Computed values

crystal, space group, case, method, share of the lattice thermal conductivity that is tunnelling between modes at 200 K by the Boltzmann equation in a learned potential [%], share of the heat-carrying phonons' scattering that is by four-phonon collisions at 200 K by the Boltzmann equation in a learned potential [%], free path beyond which half of the heat is carried at 200 K by the Boltzmann equation in a learned potential [nm]
Cs3CuTiTe4, P2/c, temperature: 200, "Boltzmann equation in PET-OMAD, on a structure that the potential relaxed and DFT didn't", 31, 17, 4.6
YRbCsF5, C222_1, temperature: 200, "Boltzmann equation in PET-MAD, on a structure that the potential relaxed and DFT didn't", 36, 14, 2.7